Calculated properties

TlNaZn3O4 (Cm) / DFT (r2SCAN) (remark: doubtful) / mean distance from the Tl site to its 2 nearest neighbours 2.586 Å
ZrIr2Si2 (I4/mmm) / hybrid DFT (HSE06) (remark: doubtful: it includes the strain energy of another functional's geometry) / energy of formation -1.11 eV per atom